hexagonal Zn5Ca in P6/mmm, (10-10)-oriented single crystal, current in the (10-10) plane at 90° to [0001], completely diffuse boundary scattering at the surfaces; r²SCAN + a Boltzmann size-effect model (remark: not checked against measurements; its bulk resistivity comes from a calculation that missed its lab check); thin-film resistivity at 295 K (5 nm thick): 22.5 μΩ cm; thin-film resistivity at 295 K (10 nm thick): 18.8 μΩ cm; thin-film resistivity at 295 K (20 nm thick): 16.6 μΩ cm
tBuOH adsorbed on a free monolayer of MoS2, associative (non-dissociative) adsorption at 0.72 nm⁻²; r²SCAN+rVV10 (remark: not checked against measurements); adsorption energy (negative if bound): -0.34 eV